[r2SCAN] orthorhombic BaSiTeSe2 (space group Pnma, no. 62): rigidity modulus = 17 GPa, elastic modulus (E) = 43 GPa
[r2SCAN] monoclinic NaLi2TaO4 (space group C2/c, no. 15): rigidity modulus = 50 GPa, elastic modulus (E) = 123 GPa
[r2SCAN] cubic ScMgIr2 (space group Fm-3m, no. 225): rigidity modulus = 81 GPa, elastic modulus (E) = 210 GPa
[r2SCAN] LiVO2 (space group Fd-3m): rigidity modulus = 94 GPa, elastic modulus (E) = 231 GPa
[r2SCAN] Ag8Ru8O27 (space group P-4m2): rigidity modulus = 75 GPa, elastic modulus (E) = 192 GPa
[r2SCAN] BaSc3O5 (space group Cmcm): rigidity modulus = 80 GPa, elastic modulus (E) = 204 GPa
[r2SCAN] Zr2Re7N14 (space group Ama2): rigidity modulus = 111 GPa, elastic modulus (E) = 286 GPa
[PBEsol] rhombohedral Sc2AsP (space group R-3m, no. 166): rigidity modulus = 61 GPa, elastic modulus (E) = 152 GPa